Computed values

We ran r2SCAN+U on MgMnO3 ilmenite and found that its computed band gap is 2.60 eV.